VMoF6 [R-3] was studied in r2SCAN meta-GGA, where its magnetization M equals 0.62 μ_B/atom.

a ZrMoO4(110) slab [I41/amd, no. 141] (8.8 Å thick layer) was studied in TM, where its magnetization M equals 0.33 μ_B/atom.

AgCo2NiF8 [Cmmm, no. 65] was studied in LDA+U (remark: not the ground state), where its magnetization M equals 0.75 μ_B/atom.

a CuNiO2(100) slab [C2/m, no. 12] (7.2 Å thick layer) was studied in r²SCAN+rVV10 (remark: doubtful), where its magnetization M equals 0.25 μ_B/atom.

Within DFT-LDA, the (100) surface of CoNi2Cu [I4/mmm] (5.2 Å film) is found to have a magnetization M of 0.75 μ_B/atom.

an IrCo2(11-20) slab [P-6m2, no. 187] (5.2 Å thick layer) was studied in r2SCAN meta-GGA (remark: not the ground state), where its magnetization M equals 1.55 μ_B/atom.

Within r2SCAN meta-GGA, a Ca2RuRhO6(110) slab [C2/m, no. 12] (11.9 Å thick layer) (remark: doubtful) is found to have a magnetization M of 0.00 μ_B/atom.

Sr2NiF6 [P-3m1, no. 164] was studied in DD-PBE0, where its magnetization M equals 0.22 μ_B/atom.

a LaFe(11-20) slab [R-3m, no. 166] (5.9 Å thick layer) was studied in HSE06 hybrid DFT (remark: doubtful: the result may owe much to the strain of another method's geometry), where its magnetization M equals 0.72 μ_B/atom.

Within DFT (PBEsol), Sr4IrRuO8 [Cmmm, no. 65] is found to have a magnetization M of 0.12 μ_B/atom.

Tb2Fe2CSi2 [C2/m, no. 12] was studied in r2SCAN meta-GGA, where its magnetization M equals 1.76 μ_B/atom.

Within BEEF-vdW, FeB4 [P63/mmc] is found to have a magnetization M of 0.14 μ_B/atom.

RbKMoCl4Br2 [C2, no. 5] was studied in r2SCAN meta-GGA, where its magnetization M equals 0.22 μ_B/atom.

Within r2SCAN meta-GGA, a Fe3Sn(10-10) slab [P63/mmc, no. 194] (4.6 Å thick layer) is found to have a magnetization M of 1.98 μ_B/atom.

Cu4MnTe4 [I-42m, no. 121] was studied in r2SCAN meta-GGA, where its magnetization M equals 0.40 μ_B/atom.

Within HSE06 hybrid DFT, a BaVS3(110) slab [C2221, no. 20] (5.7 Å thick layer) is found to have a magnetization M of 0.20 μ_B/atom.

Ru2Rh2Co3 [R3m, no. 160] was studied in r2SCAN meta-GGA, where its magnetization M equals 0.98 μ_B/atom.

Within MS-PBEl, a Co4Ni(100) slab [C2/m, no. 12] (10.6 Å thick layer) is found to have a magnetization M of 1.58 μ_B/atom.

Within HSE06 hybrid DFT, the (010) surface of Sc3Ir2Co [Cmmm] (6.7 Å film) (remark: doubtful) is found to have a magnetization M of 0.26 μ_B/atom.

MnPd4Zn3 [Pmmm, no. 47] was studied in DFT-LDA, where its magnetization M equals 0.56 μ_B/atom.

a NaBa2RuO6(110) slab [Fm-3m, no. 225] (11.6 Å thick layer) was studied in DFT (PBEsol), where its magnetization M equals 0.08 μ_B/atom.

Y2Co3Rh [R-3m, no. 166] was studied in DFT (PBEsol) (remark: not the ground state), where its magnetization M equals 0.39 μ_B/atom.

a Rh4Co(110) slab [I4/m, no. 87] (4.2 Å thick layer) was studied in EV93, where its magnetization M equals 1.28 μ_B/atom.

Co2NiCu [P3m1, no. 156] was studied in DFT (PBEsol), where its magnetization M equals 0.93 μ_B/atom.